Computed values

r²SCAN+rVV10 gives thallium mercury chloride (Tl2HgCl8) [C2/m, No. 12] (orbitals: Cl Hg Tl) a Tl p-projected share of the lowest unoccupied states of the isolated monolayer of 0.00 %.